First-principles data

According to HSE, Ru3Ni2Al5 [P2/m] has a calculated E_gap of 0.0 eV.